First-principles data

amorphous SiO2 with 4.1 OH per nm², band of the O-H stretch of hydrogen-bonded OH bonded to Mo and Si (one mode per cell) at the reacting site before the step O-H* + O-MoCl4* → (O)2MoCl3* + HCl (earlier: MoCl5 binds at O-H and loses Cl as HCl), 1.5 nm² cell by r2SCAN+rVV10 (remark: such values missed their lab check in r2SCAN+rVV10; one small patch, and a learned potential made the glass; rough for a hydrogen-bonded group) -> anharmonic frequency (Morse estimate) 3021 cm-1
β-Si3N4(0001) with 6.0 Cl and 6.0 NH per nm², band of the N-H stretch of weakly hydrogen-bonded NH bonded to two Si (9 modes per cell), 1.5 nm² cell by r2SCAN+rVV10 (remark: such values missed their lab check in r2SCAN+rVV10; rough for a hydrogen-bonded group) -> anharmonic frequency (Morse estimate) 3359 cm-1
hydroxylated m-HfO2(001) surface at a bridging OH coverage of 7.6 nm⁻², band of the O-H stretch of hydrogen-bonded OH bonded to two Hf (the lower in wavenumber of 2 such; one mode per cell) at the reacting site after the step O-H* + SiMe3(NMe2) → O-SiMe3* + HNMe2, 1.1 nm² cell by r2SCAN+rVV10 (remark: such values missed their lab check in r2SCAN+rVV10; the product may have lower forms; rough for a hydrogen-bonded group) -> anharmonic frequency (Morse estimate) 2993 cm-1
hydroxylated α-Al2O3(0001), with 15.3 bridging OH per nm², band of the O-H stretch of hydrogen-bonded OH bonded to two Al (2 modes per cell) at the reacting site before the step O-H* + HfI4 → O-HfI3* + HI, 1.4 nm² cell by r2SCAN+rVV10 (remark: such values missed their lab check in r2SCAN+rVV10; rough for a hydrogen-bonded group) -> anharmonic frequency (Morse estimate) 3372 cm-1
(0001) surface of GaN with three quarters of the outermost gallium atoms bonded to NH2 and the remainder to NH3, band of the antisymmetric N-H stretch of weakly hydrogen-bonded NH2 bonded to Ga (the lower in wavenumber of 2 such; 3 modes per cell), 1.0 nm² cell by r2SCAN+rVV10 (remark: the slab has an unscreened polarization field; rough for a hydrogen-bonded group) -> anharmonic frequency (Morse estimate) 3336 cm-1